Calculated properties

We ran r2SCAN on chalcopyrite As₂MgSn (space group I4̄2d) and found that its energy required to release solid arsenic is 0.25 eV per As atom and its first-stage gravimetric arsenic release capacity is 34.1 %.